DFT results

In4Si3O12 in I-43d was studied in LDA, where its ΔEf equals -2.24 eV atom⁻¹.